Task: estimate the r²SCAN+D3(BJ) result for a sheet of SrI2 in R-3m (layer count 3).
Answer: cleavage energy 0.2 J m⁻²

Q: What does HSE06 give for ZrAuAl in F-43m?
A: The cell volume per atom is 21 Å³/atom.